vacuum-separated Hf<sub>0.5</sub>Zr<sub>0.5</sub>O<sub>2</sub> (101) slab containing 8 cation planes and constructed from the non-centrosymmetric orthorhombic structure (space group Pca2_1), polar axis c, Hf and Zr in alternate planes, with 3 × (O replaced by NH) on each face per 37 Å² cell by r²SCAN+rVV10 (remark: not checked against measurements; includes the effect of the field from its faces' net charge; it may have no barrier to the lower form; only metastable) → half the slab's total excess 2D stress along the 5.04 Å lattice vector (tensile positive) -3.50 N/m, absolute off-diagonal in-plane component of the excess stress tensor per face, with one axis along the 5.04 Å cell edge 0.64 N/m
YF<sub>3</sub>(010) with a single YF<sub>3</sub> unit added, reaction Y* + 3 F* + 3 Hhfac(g) → Y(hfac)3(g) + 3 HF(g) at the added Y atom (originally bonded to 6 F), 1.66 nm² cell by rev-vdW-DF2//r²SCAN+rVV10 (remark: r2SCAN+rVV10 missed its lab check on which materials etch) → energy of the overall reaction per atom removed 1.44 eV